Calculated properties

methylated a-SiO2 representing SiOCH, with surface densities of 2.8 nm⁻² for Si-CH3 and 1.4 nm⁻² for OH, reaction O-H* + Ru(EtCp)2 → O-Ru(EtCp)* + EtCpH (Ru(EtCp)2 = bis(ethylcyclopentadienyl)ruthenium) at a full inhibitor layer of 1,3-dimethylimidazol-2-ylidene (bound by IMe + H* → C5H9N2*; 0.7 per nm²), 1.45 nm² supercell, gas pressure 10 Pa | transition-state theory on optB88-vdW//r²SCAN+rVV10 (remark: not checked against measurements; one patch of a glass that a learned potential made; the slab may have a lower form; with estimated vibrations) | log10 of the site-normalized net reaction rate in s⁻¹ at 150 °C, with competing channels neglected: -16.1 | log10 of the site-normalized net reaction rate in s⁻¹ at 250 °C, with competing channels neglected: -12.2 | log10 of the site-normalized net reaction rate in s⁻¹ at 350 °C, with competing channels neglected: -9.7